DFT results

DFT (r2SCAN) predicts that Ga2SSeTe (space group Cc, monoclinic) has a mean separation ⟨d⟩ between selenium and its 3 closest neighbors of 2.454 Å and a mean separation ⟨d⟩ between sulfur and its 3 closest neighbors of 2.334 Å. hybrid DFT (HSE06) predicts that O8SSeTe2 (space group Cm, monoclinic) has a mean separation ⟨d⟩ between selenium and its 3 closest neighbors of 1.704 Å and a mean separation ⟨d⟩ between sulfur and its 3 closest neighbors of 1.534 Å. r2SCAN+D3(BJ) predicts that Pd3PtSe3Te5 (space group P1, triclinic) has a mean separation ⟨d⟩ between selenium and its 3 closest neighbors of 2.590 Å. r2SCAN+rVV10 gives PtSe6Ta2 (space group C2/m, monoclinic) a mean separation ⟨d⟩ between selenium and its 3 closest neighbors of 2.593 Å. r2SCAN+rVV10 predicts that Ge3S2Se (space group Ima2, orthorhombic) has a mean separation ⟨d⟩ between selenium and its 3 closest neighbors of 2.614 Å. r2SCAN+rVV10 predicts that Cr2NbS5Se (space group Cm, monoclinic) has a mean separation ⟨d⟩ between selenium and its 3 closest neighbors of 2.507 Å and a mean separation ⟨d⟩ between sulfur and its 3 closest neighbors of 2.407 Å. r2SCAN+D3(BJ) predicts that SSeTa (space group Pm, monoclinic) has a mean separation ⟨d⟩ between selenium and its 3 closest neighbors of 2.598 Å and a mean separation ⟨d⟩ between sulfur and its 3 closest neighbors of 2.459 Å. hybrid DFT (HSE06) gives Al2MgSSe3 (space group Cm, monoclinic) a mean separation ⟨d⟩ between selenium and its 3 closest neighbors of 2.457 Å and a mean separation ⟨d⟩ between sulfur and its 3 closest neighbors of 2.337 Å. r2SCAN+rVV10 gives Ge2S5SeTe (space group Cm, monoclinic) a mean separation ⟨d⟩ between selenium and its 3 closest neighbors of 2.542 Å and a mean separation ⟨d⟩ between sulfur and its 3 closest neighbors of 2.520 Å.